Simulation summary

ZrHfO (No. 65); DFT-r2SCAN; average DOS within approximately ±0.4 eV of the Fermi level 0.469 states/eV per atom; enthalpy of mixing ΔH_mix from the P42/mnm end members Zr2O and Hf2O 1.657 meV atom⁻¹
ZnNi6Ta (No. 123), W-on-Ta substitution (W(Ta)), 1-in-4 replacement; DFT-PBEsol; average DOS within approximately ±0.4 eV of the Fermi level 0.785 states/eV per atom